PBEsol ΔSCF on r2SCAN+rVV10 geometries predicts that a surface Ru atom (bonded to 9 Ru, and to Cl of the adsorbate; 1.2 Å below the adsorbate-free surface's top heavy atom) beside intact adsorbed HCl on (2×2)-O/Ru(0001) (0.25 ML, hcp hollow) (coverage 0.99 × 10¹⁴ cm⁻²) (remark: at best metastable, as a reacted form is lower) has a Ru 3d5/2 core-level binding energy relative to EF (calibrated against one experimental peak) of 279.66 eV and a Ru 3d5/2 BE shift from the substrate signal of -0.33 eV.